Calculated properties

Zn4Hg4SeSTe6 in Cm
functional: LDA
remark: doubtful: it includes the strain energy of another functional's geometry
mixing enthalpy with respect to R3m Zn2Hg2STe3 and R3m Zn2Hg2SeTe3: -0.568 meV atom⁻¹